Simulation summary

Q: What does HISS give for a V_N–Cl complex near the pseudomorphic Al0.25Ga0.75N/GaN(0001) interface (1.6 Å into the GaN from interface 1, the Ga face, (0001), of GaN against Al0.25Ga0.75N) (remark: one site in one model; not checked against measurements)?
A: The reaction energy ΔE of passivation by atom exchange with Cl2 molecules, for a Fermi level in the middle of the GaN band gap (ΔE < 0 if exothermic) is -1.77 eV and the passivation energy ΔE_pass with HCl as precursor and 1/2 H2 as by-product (negative = exothermic), E_F at midgap of GaN is -0.75 eV.

Task: estimate the DFT (r2SCAN) result for (V_N + Cl) near the interface of polar-oriented GaN with overlying SiO2 (1.3 Å into the GaN from interface 1, the Ga face, (0001), of GaN against SiO2) (remark: one site in one model; the defect moves or rebonds away from this site; includes a wider rearrangement of the stack; a lower state of another sort isn't counted; its rebonding leaves an atom further out short of a bond; not checked against measurements).
Answer: reaction energy ΔE of passivation by atom exchange with Cl2 molecules, for a Fermi level in the middle of the GaN band gap (ΔE < 0 if exothermic) -1.11 eV and passivation energy ΔE_pass with HCl as precursor and 1/2 H2 as by-product (negative = exothermic), E_F at midgap of GaN -0.14 eV

Q: What does HISS give for an O vacancy with added 2 Cl near the interface of SiO2 on Si(001) (model 2) (0.8 Å into the Si from interface 1) (remark: one site in one model; includes a wider rearrangement of the stack; not checked against measurements)?
A: The energy of the passivation reaction with respect to free Cl2 molecules, for a Fermi level at the center of the Si bandgap (negative values exothermic) is -2.89 eV and the passivation reaction energy (negative if exothermic) from 2 HCl, releasing H2 (Fermi level at mid-gap of Si) is -0.85 eV.

Q: What does HISS give for a Ga DB (As_3 back-bonds) with added Cl near the Al2O3/In0.5Ga0.5As(110) interface (1.1 Å into the In0.5Ga0.5As from interface 1, the upper (110) face of In0.5Ga0.5As against Al2O3) (remark: one site in one model; the site was built around H, so may be tight; a lower structure may be missing; the passivant also bonds to other atoms; not checked against measurements)?
A: The reaction energy ΔE of passivation by atom exchange with Cl2 molecules, for a Fermi level in the middle of the In0.5Ga0.5As band gap (ΔE < 0 if exothermic) is -1.79 eV and the passivation energy ΔE_pass with HCl as precursor and 1/2 H2 as by-product (negative = exothermic), E_F at midgap of In0.5Ga0.5As is -0.77 eV.